Heusler YPd2Bi, compare: mixture by RPBE => V0 (RPBE) 21.59 Å³ per atom, E_form (GGA-RPBE) -0.727 eV atom⁻¹
CsNi5InSe2 (P4/mmm) by PBE => mean atomic volume 18 Å³ per atom